Calculated properties

Q: What does transition-state theory on RPBE with r2SCAN+rVV10's prefactor give for a single Cu adatom on W(110) with Ru in a quarter of its top layer (remark: not checked against measurements; the added element's arrangement is assumed)?
A: The rate per path of hopping in the easiest direction (25 °C) is 5.4e+07 s⁻¹, the rate per path of hopping in the easiest direction (100 °C) is 4.2e+08 s⁻¹, the rate per path of hopping in the easiest direction (250 °C) is 4.3e+09 s⁻¹ and the rate per path of hopping in the easiest direction (400 °C) is 1.6e+10 s⁻¹.

Task: estimate the rev-vdW-DF2//r2SCAN+rVV10 result for H₂O/F-covered AlN(0001), 3 F per 4 top Al (coverage 1.00 per nm², intact) (remark: not checked against measurements; the slab has an unscreened polarization field; a bond of the surface opens).
Answer: adsorption energy (negative if bound) -2.04 eV

Task: estimate the r2SCAN on r2SCAN+rVV10 geometries result for a free-standing (101) slab of polar orthorhombic (Pca21) ZrO₂ with 8 cation layers (polar axis c, at +3% biaxial strain, with 1 × (OH⁻ added on the positive face and H⁺ added on the negative face) per 39 Å² cell) (remark: not checked against measurements; sensitive to the arrangement of H).
Answer: vacuum level at the polarization's positive face minus that at its negative face 1.57 eV

Q: What does DFT (r2SCAN) give for an In atom (bonded to 6 O; 4.00 Å from the defect) at interstitial H (charge -1; as H on metal; nearest metals Zn at 1.8 Å, In at 1.8 Å, In at 2.6 Å, In at 3.2 Å and Ga at 3.3 Å) in InGaZnO₄ with an amorphous structure (remark: such values missed their lab check, which had only other elements; a learned potential made the glass; usually not the lowest form at this charge; includes a lasting rearrangement of the glass)?
A: The quadrupole coupling C_Q of ¹¹⁵In is -193 MHz and the field-gradient asymmetry η is 0.55.

Q: What does transition-state theory on CCSD(T)//PBE0-D3(BJ) give for the gas-phase reaction AlMe2(NHMe) → AlHMe2 + HN=CH2 (remark: not checked against measurements; the saddle lies below the separated products)?
A: The log10 of the high-pressure rate constant in s⁻¹ (200 °C) is -6.3, the log10 of the high-pressure rate constant in s⁻¹ (300 °C) is -3.0 and the log10 of the high-pressure rate constant in s⁻¹ (400 °C) is -0.6.

Q: What does DFT (r2SCAN) give for an O atom (bonded to 1 In and 3 Zn; 3.42 Å from the defect) at interstitial H (charge +1; as a hydroxyl; nearest metals Zn at 2.3 Å, Zn at 2.4 Å, Zn at 2.5 Å, Zn at 2.6 Å and Zn at 2.7 Å) in amorphous In-Zn oxide (In:Zn = 1:3) (remark: not checked against measurements; a learned potential made the glass; without the cell's charged background, about 0.2 eV higher per unit of positive charge; with the core hole its sign may differ)?
A: The initial-state O 1s binding-energy shift (relative to its element's mean in the defect-free film) is 0.15 eV and the initial-state O 1s binding-energy shift (relative to the same atom without the defect) is 0.17 eV.

Task: estimate the harmonic transition-state theory on rev-vdW-DF2 result for *MoO₂I₂ + *H → *MoO₂I + *HI on Mo(110) (remark: this method missed its lab check on barriers; no saddle, and the path may rise further).
Answer: log10 of the forward rate constant in s⁻¹ (200 °C, per site at unit coverages) -10.3, log10 of the forward rate constant in s⁻¹ (300 °C, per site at unit coverages) -6.1 and log10 of the forward rate constant in s⁻¹ (400 °C, per site at unit coverages) -3.1

Q: What does ωB97M-V//PBE0-D3(BJ) give for gaseous Cr(CO)5(N2)?
A: The ground-state spin multiplicity is 1.

Task: estimate the hybrid DFT (HSE06) result for hafnium-site manganese in baddeleyite-type HfO₂ (charge 0, spin 3/2, about C1 symmetry, nucleus: O with 1 Mn at 1.86 Å and 2 Hf at 2.08 to 2.09 Å, 1.86 Å from the atom with the most spin).
Answer: isotropic ¹⁷O hyperfine coupling a 0.93 MHz, axial ¹⁷O hyperfine coupling b (A∥ = a + 2b) 6.39 MHz, quadrupole coupling eQVzz/h of ¹⁷O -5.57 MHz, field-gradient asymmetry η 0.41, net spin on the atom (in its Voronoi cell) -0.052 electrons and net s spin on the atom (in its PAW sphere) -0.001 electrons

Task: estimate the r2SCAN ΔSCF on r2SCAN+rVV10 geometries result for a Ru atom (in C8H10O2Ru; bonded to 6 C, and to Pt of the surface) of the adsorbed product of the step Ru(dmbd)(CO)3 → Ru(dmbd)(CO)2* + CO* (dmbd = 2,3-dimethylbutadiene) on bare Pt(111) (coverage 0.94 per nm²) (remark: its lab check passed, but had no case like this; the program warned about the relaxation's electronic state; its calibration, in a metal, may not carry over; the product may have lower forms; less sure for a transition metal in a compound).
Answer: core-level Ru 3d5/2 binding energy (from the Fermi level, calibrated to one measured line) 280.24 eV

Q: What does CCSD(T)//ωB97X-D3(BJ) give for the gas-phase dissociative ionization e⁻ + AlMe2(OSiH3) → AlMe(OSiH3)⁺ + CH3 + 2 e⁻ (remark: not checked against measurements)?
A: The thermochemical threshold energy at 0 K is 10.07 eV.

Q: What does HSE06 ΔSCF on r2SCAN geometries give for an O atom (neighbours Zn at 2.04 Å (which has 4 O), In at 2.06 Å (5 O), In at 2.25 Å (5 O), Zn at 2.27 Å (4 O); 2.63 Å from the defect) at interstitial H (charge -1; as H on metal; nearest metals Ga at 1.7 Å, Zn at 1.7 Å, In at 3.0 Å, Ga at 3.0 Å and In at 3.2 Å) in amorphous mixed oxide of indium, gallium and zinc in the atomic proportions 2:2:1 (remark: not checked against measurements; a learned potential made the glass; usually not the lowest form at this charge; includes a lasting rearrangement of the glass; without the cell's charged background, about 0.2 eV higher per unit of positive charge)?
A: The core-level O 1s binding-energy shift (relative to its element's mean in the defect-free film) is -0.29 eV.

Q: What does r2SCAN+rVV10 give for the reaction SiH2Cl2(g) → SiH2Cl* + Cl* (dissociative adsorption; the two halves go to the two atoms of one dimer) at whichever two nearby dimer atoms give the lowest path (bare Si and bare Si) on clean Si-terminated Ge(001)-(2×1) (2.56 nm² cell) (remark: this method missed its lab check on barriers)?
A: The activation barrier (from the adsorbed state) is 0.04 eV, the transition-state energy (relative to the separated reactants) is -0.38 eV, the reverse barrier is 1.95 eV and the overall barrier (largest rise from any state to a later one) is 0.04 eV.

Q: What does r2SCAN+rVV10 give for zinc-blende Al₀.₆₇Sc₀.₃₃N doped with 12.5% Ca on the cation sublattice and compensated by 4.17% vacancies on the N sublattice (stress-free, one quasi-random Al26Sc16Ca6N46 cell) (remark: not checked against measurements)?
A: The energy relative to the wurtzite phase is 155.2 meV per formula unit.

Q: What does r2SCAN-D4//ωB97X-D3(BJ) give for the gas-phase dissociative ionization e⁻ + C2F5COF → C2F5 + FCO⁺ + 2 e⁻ (parent molecule: pentafluoropropionyl fluoride)?
A: The thermochemical threshold energy at 0 K is 12.92 eV.

Task: estimate the DFT (r2SCAN) result for an In atom (with a share of the trapped electrons; neighbours O at 2.13, 2.16, 2.18 and 2.23 Å; nearest metal Zn at 3.03 Å; 1.96 Å from the defect) at an O vacancy (charge 0; the missing O was bonded to 3 In and 1 Zn; nearest metals Zn at 1.9 Å, In at 2.0 Å, In at 2.1 Å, In at 2.3 Å and In at 3.7 Å) in amorphous mixed oxide of indium, gallium and zinc in the atomic proportions 4:1:1 (remark: a learned potential made the glass; it may ionize in a larger cell).
Answer: gain of s electrons in the atom's sphere (relative to the same atom without the defect) 0.11

Task: estimate the r2SCAN+rVV10 result for Si dangling bond back-bonded to one Ge, one O and one Si near the interface of HfO₂/SiO₂ on Si₀.₇₅Ge₀.₂₅(001) pseudomorphically strained to Si (0.6 Å into the Si0.75Ge0.25 from interface 1, the upper (001) face of Si0.75Ge0.25 against SiO2, total charge 0, reaction: among the atoms of Si-Cl + H2O, a step that breaks Si-Cl and O-H and forms Si-O, Hf-Cl and O-H) (remark: one path at one site in one model; not checked against measurements).
Answer: energy of the initial state relative to the neutral passivated site alone and H2O in the gas -0.13 eV and energy of the final state relative to the neutral passivated site alone and H2O in the gas -2.12 eV

Task: estimate the DFT (r2SCAN) result for Cl substituting for Ti at the coherent interface of C54 TiSi2(001) with O-terminated α-quartz SiO2(0001) (one solute atom per 0.59 nm², matched at 1:1 surface cells, rotated by 0.1°, SiO2 strained by -2.9% and -3.4%, with a the shortest axis and c the longest) (remark: this method missed its lab check; an idealized interface, with no sites tried inside the SiO2; may not be fully relaxed; the fracture surfaces are metastable; the host has moments that may be an artifact; the conductor would break within itself first; the bare oxygen-rich face may have a lower form).
Answer: Rice-Wang change in the work of separation per solute atom (negative if embrittling) (solute on the TiSi2 fracture surface) -2.76 eV and change in the work of separation per area (solute on the TiSi2 fracture surface) -0.75 J/m²

Task: estimate the scalar-relativistic ωB97M-V result for an isolated pair of neutral He and Ir atoms (lowest electronic state found, relative to the separate atoms) (remark: not checked against measurements; lacks spin-orbit coupling, which matters here).
Answer: interaction energy (0.6 Å apart) 141.1 eV, interaction energy (0.7 Å apart) 81.15 eV, interaction energy (0.8 Å apart) 47.73 eV, interaction energy (0.9 Å apart) 28.21 eV, interaction energy (1 Å apart) 16.54 eV and interaction energy (1.1 Å apart) 9.575 eV

Task: estimate the PBEsol on HSE06 geometries result for an O vacancy (charge 0; 4.2 Å into the amorphous HfO2 from the interface; nearest its centre are Hf at 2.0 Å, Hf at 2.1 Å and Hf at 2.3 Å) in a stack of HfO2 on Si(001) (remark: atoms' shifts narrowly missed their lab check; one small model of the interface).
Answer: initial-state Hf 4f binding-energy shift caused by the defect (one atom 2.0 Å from the defect's centre) -0.05 eV, initial-state Hf 4f binding-energy shift caused by the defect (one atom 2.1 Å from the defect's centre) 0.21 eV, initial-state Hf 4f binding-energy shift caused by the defect (one atom 2.3 Å from the defect's centre) -0.25 eV, initial-state O 1s binding-energy shift caused by the defect (mean over 2 atoms 2.6 Å from the defect's centre) 0.09 eV, initial-state O 1s binding-energy shift caused by the defect (one atom 2.7 Å from the defect's centre) 0.06 eV and initial-state O 1s binding-energy shift caused by the defect (one atom 2.8 Å from the defect's centre) 0.06 eV

Task: estimate the transition-state theory on r2SCAN+rVV10 result for the reaction O-H* + RuO4 → O-RuO3(OH)* at a full inhibitor layer of CF3COOH (bound by CF3COOH + OH* → C2O2F3* + H2O; 3.4 per nm²) on amorphous SiO2 with 4.1 OH per nm² (1.45 nm² cell, gas at 10 Pa) (remark: not checked against measurements; one patch of a glass that a learned potential made; the slab has a lower form; with estimated vibrations).
Answer: Arrhenius activation energy of the reaction from the adsorbed state (250 °C) 1.67 eV, log10 of the prefactor of the reaction from the adsorbed state in s⁻¹ (250 °C) 11.2, log10 of the rate constant of the reaction from the adsorbed state in s⁻¹ (250 °C) -4.9, log10 of the reverse rate constant in s⁻¹ (250 °C) 12.2 and log10 of the forward rate per site in s⁻¹, ignoring the reverse reaction (250 °C) -12.7

Task: estimate the r2SCAN-D4/SMD//B3LYP-D4 result for the aqueous reaction Si(NHSiH₃)(NH₂)₂-NH₂ + OH⁻ (Si–N scission, SiN_x cluster model) (3 further explicit waters, etchant at 1 mol/L, associative path) (remark: this method missed its lab check).
Answer: Gibbs energy of the reactant complex relative to the separated reactants (25 °C) 21.0 kJ/mol, Gibbs energy of the first transition state relative to the separated reactants (Si-O forms, 25 °C) 58.4 kJ/mol, Gibbs energy of the first intermediate relative to the separated reactants (adduct, 25 °C) 30.6 kJ/mol, Gibbs energy of the second transition state relative to the separated reactants (H transfer, 25 °C) 27.3 kJ/mol, Gibbs energy of the second intermediate relative to the separated reactants (adduct, 25 °C) 13.9 kJ/mol and Gibbs energy of the product complex relative to the separated reactants (25 °C) -41.9 kJ/mol

Task: estimate the ωB97M-V//ωB97X-D3(BJ) result for the gas-phase dissociation InHCl2⁺ → InHCl + Cl⁺ (remark: not checked against measurements).
Answer: dissociation energy at 0 K 6.41 eV

Task: estimate the DFT (r2SCAN) result for Zn_Ga at the As core of the 30° Shockley partial dislocation in cubic As1 Ga1 in F4̄3m (Burgers vector 1/6⟨112⟩, line along ⟨110⟩, glide plane (111), core structure: glide set, with its core atoms paired along the line, one defect per 16.0 Å of line) (remark: this method missed its lab check in Si; includes the potential of a charged line, which depends on the cell).
Answer: binding energy to the dislocation (positive if they attract, Fermi level 0.1 eV above the valence band) 0.35 eV and binding energy to the dislocation (positive if they attract, Fermi level 0.65 eV above the valence band) 0.35 eV

Task: estimate the ωB97M-V//ωB97X-D3(BJ) result for the gas-phase dissociation InMe(NMe2)2⁻ → In(NMe2)2 + CH3⁻ (remark: not checked against measurements).
Answer: dissociation energy at 0 K 3.21 eV

Q: What does DFT (r2SCAN) give for titanium at an interstitial site in wurtzite GaN (net spin 1 μB at charge +3 and 2 μB at charge +2) (remark: one vibration describes it poorly; from an extrapolated curve; such values missed their lab check)?
A: The Huang Rhys factor (charge +2, from the geometry of charge +3) is 41.

Task: estimate the transition-state theory on optB88-vdW//r2SCAN+rVV10 result for H2 adsorbed on a full inhibitor layer of hexafluoroacetylacetone (enol) (bound by Hhfac + NH2* → C5HO2F6* + NH3; 1.7 per nm²) on amorphous Si₃N₄ with 4.3 NH₂ and 4.3 NH per 100 Å² of surface (1.16 nm² cell, gas at 10 Pa) (remark: r2SCAN+rVV10 missed its lab check on layers' densities and losses; one patch of a glass that a learned potential made; the slab has a lower form).
Answer: log10 of the equilibrium fractional coverage by the intact molecule, ignoring reactions (250 °C) -6.8

Q: What does r2SCAN + transition-state theory with r2SCAN vibrations give for the Ni adatom on the mixed Al/Ni-terminated NiAl(110) surface (CsCl structure) (ideal cut) (remark: this method missed its lab check on pure metals' adatoms; uses lower magnetic states in which it wasn't relaxed)?
A: The log10 of the defect's own diffusion coefficient in cm²/s at 300 °C (across [001]) is -5.7, the log10 of the surface mass-transport diffusivity δD in cm³/s at 100 °C (across [001], stoichiometric crystal) is -35.9, the log10 of the surface mass-transport diffusivity δD in cm³/s at 300 °C (across [001], stoichiometric crystal) is -26.9 and the log10 of the surface mass-transport diffusivity δD in cm³/s at 400 °C (across [001], stoichiometric crystal) is -24.4.

Task: estimate the r2SCAN + spin-orbit coupling result for rhombohedral Pb2 Rh3 S2 in R3̄m (r2SCAN structure).
Answer: mean Fermi velocity 3.34 ×10⁵ m/s

Q: What does rev-vdW-DF2 give for the formation of SiN(C(CH₃)(NCH(CH₃)₂))(CH(CH₃)₂)* and H* from SiHN(C(CH₃)(NCH(CH₃)₂))(CH(CH₃)₂)* on the (0001) surface of cobalt?
A: The Si-H distance in the transition state (breaking bond) is 1.92 Å, the magnitude of the transition state's imaginary frequency (rigid slab) is 528 cm-1, the net Bader charge on the adsorbate in the transition state is -0.43 e and the zero-point correction to the forward barrier is -0.15 eV.

Q: What does DFT (r2SCAN) give for an In atom (bonded to 6 O; 3.72 Å from the defect) at interstitial H (charge +1; as a hydroxyl; nearest metals In at 2.6 Å, In at 2.6 Å, Ga at 2.8 Å, In at 2.8 Å and In at 3.2 Å) in amorphous In-Ga oxide (In:Ga = 3:1) (remark: such values missed their lab check, which had only other elements; a learned potential made the glass; includes a lasting rearrangement of the glass; the sign means little, as η is near 1)?
A: The quadrupole coupling C_Q of ¹¹⁵In is 112 MHz and the field-gradient asymmetry η is 0.94.

Q: What does DD-PBE0 on r2SCAN geometries give for an Ru atom dissolved interstitially in amorphous Si₄O₅N₂ (charge +1, mean over cells) (remark: not checked against measurements; a learned potential made the glass)?
A: The barrier to migrate 10 Å from its lowest site is 1.74 eV.